1. amorphous InGaZnO$_4$ (a-InGaZnO$_4$), O atom (bonded to 2 In and 1 Zn at 1.97 to 2.10 Å), non-defective cell, melt-quench realization 6: HSE06 on r2SCAN geometries (remark: such values missed their lab check; a learned potential made the glass) oxygen-17 quadrupolar coupling C_Q 4.15 MHz